First-principles data

ReW [#65] (at 16 GPa) was studied in PET-MAD-S 1.6 (machine-learned potential), where its enthalpy relative to the CsCl-type phase equals 35.20 meV per atom.